We ran PBEsol on HSE06 geometries on Zn on Ga's site in beta-Ga2O3 (space group C2/m) (charge 0, spin 1/2, on the Ga site with 4 O at a mean 1.84 Å, about Cs symmetry, nucleus: Ga with 6 O at 1.92 to 2.08 Å, 2.05 Å from the atom with the most spin, mean of 2 alike) and found that its e²qQ/h for ⁶⁹Ga is 10.8 MHz and its Voronoi atomic spin population ρ is -0.005 electrons.
When interstitial Ti in wurtzite GaN (space group P63mc) (charge +2, spin 1, about C3v symmetry, nucleus: Ga with 4 N at 1.94 to 1.98 Å, 3.79 Å from the atom with the most spin, mean of 3 alike) is calculated with HSE, the e²qQ/h for ⁶⁹Ga is 8.98 MHz, the asymmetry parameter of the electric-field-gradient (EFG) tensor is 0.58, the Voronoi atomic spin population ρ is 0.004 electrons, the PAW-sphere s spin population of the atom is 0.001 electrons, the p-projected spin magnetization within the atom's PAW sphere is 0.001 electrons and the d-orbital spin population in the atom's PAW sphere is 0.001 electrons.
When the vacancy–Al complex (VIn–AlZn) in monoclinic IGZO (space group P2/m, #10) (Ga and Zn ordered in rows, charge -1, spin 1/2, on the In site with 6 O at a mean 2.19 Å, about Cs symmetry, nucleus: Ga with 5 O at 1.87 to 2.17 Å, 3.7 Å from the atom with the most spin, mean of 2 alike) is calculated with DD-PBE0 on HSE06 geometries, the e²qQ/h for ⁶⁹Ga is 9.53 MHz and the Voronoi atomic spin population ρ is -0.001 electrons.